First-principles data

At the TASK on r2SCAN+rVV10 geometries level, a shorted FeCAP made of (111)-oriented Pca21 Hf0.5Zr0.5O2 and Ru(0001) electrodes (6 cation planes thick, ordered alloy, hcp Ru strained to fit the film, abrupt single-domain model, polarization counted from cubic fluorite, with Al in place of all the outermost cations and 1/2 O removed for each outermost cation at its top interface) (remark: not checked against measurements) shows an up-minus-down polarization difference in n-type SBH, averaged over both electrodes of -0.18 eV.

According to PBEsol on r2SCAN+rVV10 geometries, a shorted FeCAP made of (001)-oriented Pca21 Hf0.5Zr0.5O2 and W(110) electrodes (8 cation planes thick, ordered alloy, bcc W strained to fit the film, abrupt single-domain model, polarization counted from cubic fluorite, with 1/2 O removed and 1/2 F added for each outermost cation at its top interface) (remark: not checked against measurements) has an up-minus-down polarization difference in n-type SBH, averaged over both electrodes of 0.06 eV and an energy difference between the two polarisation directions (upward minus downward) of -0.14 J m-2.

At the LDA on r2SCAN+rVV10 geometries level, a shorted capacitor of wurtzite Al0.67Sc0.33N (0001) between Pt(111) electrodes (8 cation planes thick, ordered alloy with zigzag chains of the rarer cation, fcc Pt strained to fit the film, abrupt single-domain model, with 1/3 H added for each outermost cation at its top interface) (remark: not checked against measurements) shows an up-minus-down polarization difference in n-type SBH, averaged over both electrodes of -0.09 eV and an energy difference between the two polarisation directions (upward minus downward) of 0.14 J m-2.